Simulation summary

According to r2SCAN+rVV10, CaSb<sub>3</sub> (calcium antimonide) (No. 2) has an atomic volume of 30 Å^3/atom.

According to r2SCAN, Mn3Co4Ga (I4/mmm) has a net spin moment of 1.5 μB per atom.

According to PBEsol, Pt<sub>5</sub>B<sub>2</sub> (platinum boride) (No. 15) (wavelength: 633, thickness: 10) has a minimum plasma energy over polarizations of 4.62 eV, an intermediate principal plasma energy normalized to the largest of 0.94, a 633 nm reflectivity of 55 %, a localised surface plasmon Q factor (−ε<sub>1</sub>/ε<sub>2</sub>) for 633 nm light of 0.15, a lightness L* of 76 and a redness (a*) of 1.

At the perturbation theory (r2SCAN) level, Cu<sub>2</sub>ZnGeTe<sub>2</sub>S<sub>2</sub> (No. 5) shows an ε<sub>∞</sub> used in AMSET of 11.8.

According to r2SCAN, a (105) slab of intermetallic Ba<sub>3</sub>Ca<sub>4</sub> (No. 139) has a surface energy per unit area of 0.4 J m⁻².

At the G₀W₀@r2SCAN level, B2 YRh (No. 221) shows a G0W0 quasiparticle lifetime of electrons 2 eV above the Fermi level of 8.73 fs, an electron inelastic mean free path λ at 2 eV in the G0W0 approximation of 4.1 nm, an electron inelastic mean free path λ at 5 eV in the G0W0 approximation of 1.3 nm, an inelastic lifetime τ of 2 eV holes in the G0W0 approximation of 9.9 fs and a G0W0 hole inelastic mean free path at 2 eV of 2.8 nm.

According to Boltzmann equation in PET-MAD, on a structure that the potential relaxed and DFT didn't, HgGa4Sb4Te (R3m) (temperature: 300) has a fractional contribution of the wave-like channel to κ<sub>ph</sub> at T = 300 K from the BTE using a machine-learning potential (MLP) of 2.26 %, a MLIP-BTE ratio of four-phonon to total scattering for heat-conducting modes at T = 300 K of 20.0 %, a phonon MFP at 50% of cumulative κ<sub>L</sub> at 300 K from the Boltzmann transport equation with an MLIP of 35.5 nm, a lattice thermal conductivity along the a axis at 300 K from the Boltzmann transport equation with a machine learning interatomic potential of 5.14 W/m-K, a lattice thermal conductivity κ<sub>b</sub> at 300 K from BTE calculations with an ML potential of 5.14 W/m-K and a κ<sub>L</sub>,c(300 K) from MLIP + phonon BTE of 2.36 W/m-K.

At the r2SCAN level, the (210) surface of Cs6BaCl8 (Fm-3m) shows a surface energy per unit area of 0.2 J m⁻².